r2SCAN+rVV10 run on Mg₂In₆Sn (C2/m, monoclinic) finished: bulk modulus B = 47 GPa
a hydrogen-like model (on r2SCAN's band mass) run on CuHg₂AlSe₄ (I-4, tetragonal), Hᵢ defect (remark: a hydrogen-like estimate) finished: defect donor level below the conduction band edge = 0.00 eV, depth of the deepest CTL from the closest band edge = 0.00 eV
r2SCAN+rVV10 run on CdBeSe₂ (Pna2₁, orthorhombic) finished: computed band-gap energy = 2.37 eV
r2SCAN run on Fe₇Os (Im-3m, cubic) finished: calculated density = 9.88 g/cm³, energy relative to competing phases = 43 meV atom⁻¹, atomisation energy per atom = 5.05 eV per atom, density of states at the Fermi energy = 0.92 per eV per atom
r2SCAN run on TiIrGe(201) surface (Pnma, orthorhombic) (remark: perhaps lowered by a distortion) finished: surface energy per unit area = 1.87 J/m2
derived from HSE06, and from the study of self-trapping (r2SCAN, with the carrier's self-interaction removed), with any spin-orbit correction run on ferroelectric LiNbO₃ finished: computed band gap (including any spin-orbit correction) minus the self-trapped hole level depth = 2.99 eV
r2SCAN run on rutile CrO2 (P42/mnm) finished: net magnetization = 0.67 μ_B/atom; vs experiment: saturation moment per atom = 0.67 μB (rutile, magnetization)
r2SCAN run on In₃Te₂(01-12) surface (R-3m, rhombohedral) finished: workfunction = 4.27 eV
HSE06 run on Mg₂InAsN₄ (Pmn2₁, orthorhombic) finished: volume per atom = 12.7 Å³/atom
HSE06 run on hexagonal La₂O₃ (P-3m1, trigonal) finished: computed min. direct gap = 5.40 eV, calculated density = 6.62 g/cm³, energy relative to competing phases = 19 meV atom⁻¹; vs experiment: density = 6500 kg/m³, or 6.5 g/cm³; La2O3 (C-form, Ia-3): optical gap = 5.6 eV (film, onset of strong absorption, UV absorption edge)
r2SCAN+rVV10 run on CrSiTe₃ (R-3, rhombohedral) finished: formation energy from the elements = -0.33 eV per atom
r2SCAN run on NbCuSi₂ (P4/nmm, tetragonal) finished: bulk modulus B = 173 GPa
HSE06 run on AgMg2GaS4 (Pmn21) finished: computed band-gap energy = 3.42 eV
r2SCAN run on NiRh₂InB (P4/mmm, tetragonal) finished: formation energy from the elements = -0.40 eV per atom
r2SCAN run on La2IrO6 (P21/c) finished: weak ferromagnetic magnetization μ_0M = 13.0 mT
r2SCAN, at 300 K with vibrations run on Ba4Nb25O40 (P2/m) finished: r2SCAN volume at 300 K including vibrational effects = 13.17 Å³/atom